Simulation summary

## gas-phase dissociation ScCl3(NMe3) → ScCl2(NMe3) + Cl
r²SCAN-D4//ωB97X-D3(BJ) results
remark: not checked against measurements
BDE(0 K): 5.44 eV